First-principles data

lanthanum scandium indium oxide (La₂ScInO₆) [P2₁/c, No. 14], P = 3 GPa by GW (G0W0@r2SCAN) => calculated smallest direct gap 5.651 eV
Pt3Pd2Cu [P-3m1], at 9 GPa by revTPSS => cell volume per atom 13.8 Å3/atom
C2Cl4N3Bi [Cmcm] by r2SCAN+D3(BJ) => density ρ 3.403 g/cm^3, average nearest-neighbour interatomic distance 1.720 angstrom, a-axis length 7.785 angstrom, lattice parameter b 13.46 angstrom, lattice parameter c 7.761 angstrom, average of the 2 shortest interatomic distances from the Bi site 2.276 angstrom
InSnCu₂ intermetallic [P-3m1, No. 164], ordered P-3m1 structure with 50% unlike-atom pairs by LDA => cell volume per atom 17.5 Å3/atom
Ti₂Rh intermetallic [I4/mmm, No. 139] by HSE06 => calculated VBM–CBM gap 0.00 eV [lab value: Ti2Rh (phase not stated): band gap 0 eV (a metal, no gap)]
rubidium potassium silver antimonide (Rb₂KAg₃Sb₂) [R-3m, No. 166] by GW (G0W0@r2SCAN) => calculated smallest direct gap 2.022 eV
Cu2ScIn5P4S4 [I-42m] by MACE-MPA-0 (machine-learned potential) => lowest zone-center optical phonon frequency (negative if imaginary) 50.36 cm-1
potassium silver oxide (KAgO₂) [C2/m, No. 12] by r2SCAN => enthalpy of formation -0.81 eV atom⁻¹
titanium niobium tin arsenide (TiNbSn₂As₂) [P4mm, No. 99], +1.5% isotropic strain within the (001) plane by HSE06 => calculated VBM–CBM gap 0.00 eV
barium zirconium lead oxide (Ba₂ZrPbO₆) [C2/m, No. 12] by HSE06 => photon energy at which the absorption coefficient reaches 10 μm⁻¹ 4.577 eV, power reflection coefficient at 589 nm 12.91 %, refractive index at 589 nm 2.121, optical constant k at λ = 589 nm 0.000, refractive index at 193 nm 2.486, optical constant k at λ = 193 nm 0.144
BaRhRuSn₂ intermetallic [P4/nmm, No. 129] by SevenNet-l3i5 (machine-learned potential) => elastic tensor component C44 5.03 GPa, ν (Hill average) 0.453, longitudinal sound speed in the polycrystalline material 3.396 km/s, polycrystalline transverse sound velocity 1.001 km/s, Debye temperature from elastic wave velocities 118.2 K
gamma-TiAl by MS2 => DOS within ~0.2 eV of EF 0.814 states/eV per atom, mean Fermi velocity ⟨vF⟩ 3.963 10⁵ m/s